DFT results

| formula | system | functional | remark | harmonic frequency ω [cm-1] | harmonic frequency with H replaced by D [cm-1] |
|---|---|---|---|---|---|
| α-quartz SiO2(0001) with 9.7 geminal silanols per nm² | band of the bend of OH bonded to Si (the higher in wavenumber of 2 such; one mode per cell) at the reacting site after the step O-H* + SiMe3(NMe2) → O-SiMe3* + HNMe2, 1.4 nm² cell | r2SCAN+rVV10 | such values missed their lab check in r2SCAN+rVV10; the product may have lower forms | 1050 | 776 |